Crystal  Space group  System  Method  Remark  Result
Mg3BN3  P4/mmm  -  r²SCAN  By 300 K the gap moves by over half of itself, which is too much for a theory of second order  hole Fröhlich coupling constant 3.1; Fröhlich coupling constant αe 1.1
BaSiTeO6  P-31c  600 K  r²SCAN  -  median MFP of heat-carrying phonons 11 nm; κ-weighted median phonon speed 2.8 km/s; thermal-conductivity-weighted median phonon lifetime 5.1 ps
Ag2HgGeSeS3  Cm  -  r²SCAN  signs depend on the cell's orientation  piezoelectric modulus d31 3.2 pC/N; piezoelectric modulus d32 -2.5 pC/N; piezoelectric modulus d33 -0.3 pC/N; piezoelectric modulus d35 1.0 pC/N
TeS  P2_12_12_1  -  r2SCAN+rVV10  without LO-TO splitting  highest-frequency Γ mode without LO–TO splitting 344 cm-1